crystal	space group	system	functional	remark	result	experimental value
zinc-blende BP	F-43m	(110) surface, 11.3 Å film	DFT-PBE	-	E_vac − E_VBM 5.6 eV	-
MgZnO2	P3m1	(11-20) surface, 4.9 Å film	DFT (LDA)	doubtful: it includes the strain energy of another functional's geometry	surface energy per unit area 1.4 J m-2	-
TaIn	Pm3̄m	-	PW91	-	density of states N(E) averaged over approximately E_F ± 0.4 eV 1.028 states/eV per atom; mixing enthalpy (reference states: Ta and In, both in space group Im3̄m) 509.7 meV atom⁻¹	-
orthorhombic ZnGeN₂	Pna2₁	-	HSE06@PBE	-	calculated min. direct gap 3.401 eV	band gap = 3.3 eV (approximate value)